First-principles data

Within r²SCAN, a C$_{\mathrm{i}}$-H$_{\mathrm{i}}$ pair in cubic diamond (C) (q = -1) (remark: such values missed their lab check) is found to have a C 1s core-electron binding energy shift ΔCEBE referenced to defect-free bulk (initial-state model, mean of 2 atoms at a distance of 3.0 Å from the defect centre) of -1.19 eV.
Within r²SCAN, S$_{\mathrm{Si}}$ in 4H-SiC (4H structure, charge state 0, at the silicon site coordinated by 4 carbon atoms at 1.88 to 1.89 Å) (remark: such values missed their lab check) is found to have a C 1s core-electron binding energy shift ΔCEBE referenced to defect-free bulk (initial-state model, mean of 3 atoms at a distance of 1.8 Å from the defect centre) of 1.44 eV, a C 1s E$_B$(defective) − E$_B$(pristine) in the initial-state picture for an atom 2.5 Å from the defect centre of -1.69 eV, an initial-state ΔE$_B$(Si 2p), defective minus perfect crystal, for a single atom 2.9 Å from the defect centre (lower signed value of 2 site types there) of -0.01 eV, a mean Si 2p BE shift vs. defect-free bulk in the initial-state approximation (2 atoms 2.9 Å from the defect centre, higher-valued of 2 groups at this distance) of 0.06 eV, a Si 2p core-electron binding energy shift ΔCEBE referenced to defect-free bulk (initial-state model, mean of 6 atoms at a distance of 3.1 Å from the defect centre) of 0.25 eV and a C 1s E$_B$(defective) − E$_B$(pristine) in the initial-state picture for an atom 3.2 Å from the defect centre of 0.02 eV.